Calculated properties

Crystal, Space group, Functional, Result
ZrCo6Al5, No. 65, r2SCAN, Zr 4d electron count per atom (filled states) 3.3; barycentre of the filled part of the Zr 4d band referenced to the Fermi energy -3.05 eV; Co 3d electron count per atom (filled states) 8.0; barycentre of the filled part of the Co 3d band referenced to the Fermi energy -2.02 eV; Al 3p electron count per atom (filled states) 2.4; barycentre of the filled part of the Al 3p band referenced to the Fermi energy -4.04 eV
K3Pu2ZrS6, C2/m, r2SCAN+rVV10, K 3p electron count per atom (filled states) 6.0; barycentre of the filled part of the K 3p band referenced to the Fermi energy -15.14 eV; Pu 6d electron count per atom (filled states) 2.0; Pu 5f electron count per atom (filled states) 5.4; barycentre of the filled part of the Pu 5f band referenced to the Fermi energy -0.99 eV; Zr 4d electron count per atom (filled states) 2.6
In5S5Br, No. 31, r2SCAN, In 5s electron count per atom (filled states) 1.2; occupied In 5s band center relative to the valence band maximum -4.80 eV; In 5p electron count per atom (filled states) 1.4; S 3p electron count per atom (filled states) 4.6; occupied S 3p band center relative to the valence band maximum -2.90 eV; Br 4p electron count per atom (filled states) 5.3
Ce3Au2Sb3, P63/mmc, r2SCAN+rVV10, Ce 5d electron count per atom (filled states) 2.1; barycentre of the filled part of the Ce 5d band referenced to the Fermi energy -2.75 eV; Ce 4f electron count per atom (filled states) 1.2; barycentre of the filled part of the Ce 4f band referenced to the Fermi energy -0.42 eV; Au 5d electron count per atom (filled states) 9.6; barycentre of the filled part of the Au 5d band referenced to the Fermi energy -5.18 eV
Sr3Ag2Fe2O5S2, No. 139, r2SCAN, S 3p electron count per atom (filled states) 5.1; occupied S 3p band center relative to the valence band maximum -2.29 eV
C15H15F2NO3, No. 2, r2SCAN+rVV10, C 2p electron count per atom (filled states) 2.7; occupied C 2p band center relative to the valence band maximum -5.41 eV; H 1s electron count per atom (filled states) 0.7; occupied H 1s band center relative to the valence band maximum -5.63 eV; O 2p electron count per atom (filled states) 4.4; occupied O 2p band center relative to the valence band maximum -4.05 eV
Ra2Mg(BO3)2, No. 166, r2SCAN, B 2p electron count per atom (filled states) 1.1; occupied B 2p band center relative to the valence band maximum -4.03 eV; O 2p electron count per atom (filled states) 5.2; occupied O 2p band center relative to the valence band maximum -2.40 eV
ordered Mg0.5Zn0.5Ni2O4, No. 12, r2SCAN+U, Zn 3d electron count per atom (filled states) 9.9; occupied Zn 3d band center relative to the valence band maximum -4.84 eV; Ni 3d electron count per atom (filled states) 8.1; occupied Ni 3d band center relative to the valence band maximum -3.58 eV; O 2p electron count per atom (filled states) 5.1; occupied O 2p band center relative to the valence band maximum -3.61 eV
Sr2PtAgSn2, No. 26, r2SCAN, Sn 5p electron count per atom (filled states) 3.4; barycentre of the filled part of the Sn 5p band referenced to the Fermi energy -2.21 eV
Mg2MnAu8, No. 12, r2SCAN, Mn 3d electron count per atom (filled states) 5.4; barycentre of the filled part of the Mn 3d band referenced to the Fermi energy -3.59 eV; Au 5d electron count per atom (filled states) 9.8; barycentre of the filled part of the Au 5d band referenced to the Fermi energy -4.74 eV
HfCoIn, No. 189, r2SCAN, In 5p electron count per atom (filled states) 2.5; barycentre of the filled part of the In 5p band referenced to the Fermi energy -2.98 eV
Ag3IrBr2F6, No. 12, r2SCAN, F 2p electron count per atom (filled states) 5.5; occupied F 2p band center relative to the valence band maximum -4.89 eV
MgCrSF5, No. 2, r2SCAN+U, Cr 3d electron count per atom (filled states) 4.0; occupied Cr 3d band center relative to the valence band maximum -2.68 eV; S 3p electron count per atom (filled states) 3.7; occupied S 3p band center relative to the valence band maximum -3.47 eV; F 2p electron count per atom (filled states) 5.7; occupied F 2p band center relative to the valence band maximum -4.22 eV
Ca2Au3Sb, Fmmm, r2SCAN, Au 5d electron count per atom (filled states) 9.8; barycentre of the filled part of the Au 5d band referenced to the Fermi energy -4.58 eV; Sb 5s electron count per atom (filled states) 1.8; barycentre of the filled part of the Sb 5s band referenced to the Fermi energy -9.57 eV; Sb 5p electron count per atom (filled states) 4.4; barycentre of the filled part of the Sb 5p band referenced to the Fermi energy -2.88 eV
Sc2Rh5B2Sb, P4/mbm, r2SCAN, Sc 3d electron count per atom (filled states) 1.7; barycentre of the filled part of the Sc 3d band referenced to the Fermi energy -3.11 eV; Rh 4d electron count per atom (filled states) 8.3; barycentre of the filled part of the Rh 4d band referenced to the Fermi energy -3.48 eV; B 2p electron count per atom (filled states) 2.5; barycentre of the filled part of the B 2p band referenced to the Fermi energy -4.61 eV
PbYCuTe3, No. 63, r2SCAN+rVV10, Pb 6s electron count per atom (filled states) 2.0; occupied Pb 6s band center relative to the valence band maximum -8.12 eV; Pb 6p electron count per atom (filled states) 1.6; Y 4d electron count per atom (filled states) 2.0; Cu 3d electron count per atom (filled states) 9.8; occupied Cu 3d band center relative to the valence band maximum -2.25 eV
Cu2InS3, Cc, r2SCAN, Cu 3d electron count per atom (filled states) 9.6; barycentre of the filled part of the Cu 3d band referenced to the Fermi energy -2.20 eV; In 5s electron count per atom (filled states) 1.0; barycentre of the filled part of the In 5s band referenced to the Fermi energy -6.86 eV; In 5p electron count per atom (filled states) 1.5; S 3p electron count per atom (filled states) 4.8
Nb3Co5, No. 65, r2SCAN, Nb 4d electron count per atom (filled states) 4.4; barycentre of the filled part of the Nb 4d band referenced to the Fermi energy -2.87 eV; Co 3d electron count per atom (filled states) 7.7; barycentre of the filled part of the Co 3d band referenced to the Fermi energy -2.58 eV
Na2Ni3O7, No. 2, r2SCAN+U, Ni 3d electron count per atom (filled states) 7.9; occupied Ni 3d band center relative to the valence band maximum -3.99 eV; O 2p electron count per atom (filled states) 4.9; occupied O 2p band center relative to the valence band maximum -3.09 eV
PbMg(CO3)2, R-3, r2SCAN, O 2p electron count per atom (filled states) 4.8; occupied O 2p band center relative to the valence band maximum -3.43 eV
Ti10CrSb5, No. 97, r2SCAN, Ti 3d electron count per atom (filled states) 3.0; barycentre of the filled part of the Ti 3d band referenced to the Fermi energy -1.45 eV; Cr 3d electron count per atom (filled states) 5.1; barycentre of the filled part of the Cr 3d band referenced to the Fermi energy -1.95 eV; Sb 5s electron count per atom (filled states) 1.5; barycentre of the filled part of the Sb 5s band referenced to the Fermi energy -10.48 eV
RbAgZnCl4, P21/m, r2SCAN+rVV10, Rb 4p electron count per atom (filled states) 6.0; occupied Rb 4p band center relative to the valence band maximum -9.55 eV; Ag 4d electron count per atom (filled states) 9.9; occupied Ag 4d band center relative to the valence band maximum -1.50 eV; Zn 3d electron count per atom (filled states) 10; occupied Zn 3d band center relative to the valence band maximum -5.78 eV
KInSe2, No. 15, r2SCAN+rVV10, K 3p electron count per atom (filled states) 6.0; occupied K 3p band center relative to the valence band maximum -13.16 eV; In 5s electron count per atom (filled states) 1.0; occupied In 5s band center relative to the valence band maximum -5.56 eV; In 5p electron count per atom (filled states) 1.6; Se 4p electron count per atom (filled states) 4.8
V5WAl2, No. 55, r2SCAN, V 3d electron count per atom (filled states) 4.0; barycentre of the filled part of the V 3d band referenced to the Fermi energy -1.58 eV; W 5d electron count per atom (filled states) 5.1; barycentre of the filled part of the W 5d band referenced to the Fermi energy -2.36 eV; Al 3p electron count per atom (filled states) 2.6; barycentre of the filled part of the Al 3p band referenced to the Fermi energy -2.92 eV
Am2O(PO4)2, No. 64, r2SCAN, Am 6d electron count per atom (filled states) 1.3; occupied Am 6d band center relative to the valence band maximum -3.75 eV; Am 5f electron count per atom (filled states) 5.8; occupied Am 5f band center relative to the valence band maximum -1.15 eV; P 3p electron count per atom (filled states) 1.0; occupied P 3p band center relative to the valence band maximum -5.48 eV
CsY(SeO3)Cl2, No. 14, r2SCAN+rVV10, Cl 3p electron count per atom (filled states) 5.6; occupied Cl 3p band center relative to the valence band maximum -0.58 eV; O 2p electron count per atom (filled states) 4.9; occupied O 2p band center relative to the valence band maximum -2.38 eV
Sc2NiPt2Cu, No. 72, r2SCAN, Cu 3d electron count per atom (filled states) 9.8; barycentre of the filled part of the Cu 3d band referenced to the Fermi energy -2.88 eV
monoclinic SiP2O7, -, r2SCAN, Si 3p electron count per atom (filled states) 1.0; occupied Si 3p band center relative to the valence band maximum -7.10 eV; P 3p electron count per atom (filled states) 1.1; occupied P 3p band center relative to the valence band maximum -5.95 eV; O 2p electron count per atom (filled states) 5.1; occupied O 2p band center relative to the valence band maximum -3.19 eV
TbCoC2, Amm2, r2SCAN, Tb 5d electron count per atom (filled states) 2.0; barycentre of the filled part of the Tb 5d band referenced to the Fermi energy -3.85 eV; Co 3d electron count per atom (filled states) 7.8; barycentre of the filled part of the Co 3d band referenced to the Fermi energy -1.83 eV; C 2p electron count per atom (filled states) 3.3; barycentre of the filled part of the C 2p band referenced to the Fermi energy -5.13 eV
C13H18N4O2, No. 2, r2SCAN+rVV10, C 2p electron count per atom (filled states) 2.8; occupied C 2p band center relative to the valence band maximum -5.28 eV; H 1s electron count per atom (filled states) 0.7; occupied H 1s band center relative to the valence band maximum -5.49 eV; O 2p electron count per atom (filled states) 4.5; occupied O 2p band center relative to the valence band maximum -4.58 eV
UPTe, No. 139, r2SCAN, U 6d electron count per atom (filled states) 2.7; U 5f electron count per atom (filled states) 3.0; barycentre of the filled part of the U 5f band referenced to the Fermi energy -0.86 eV; P 3p electron count per atom (filled states) 3.2; barycentre of the filled part of the P 3p band referenced to the Fermi energy -3.13 eV; Te 5s electron count per atom (filled states) 1.6
C12H9NO4, No. 2, r2SCAN+rVV10, C 2p electron count per atom (filled states) 2.6; occupied C 2p band center relative to the valence band maximum -4.59 eV; H 1s electron count per atom (filled states) 0.7; occupied H 1s band center relative to the valence band maximum -5.06 eV; O 2p electron count per atom (filled states) 4.5; occupied O 2p band center relative to the valence band maximum -3.19 eV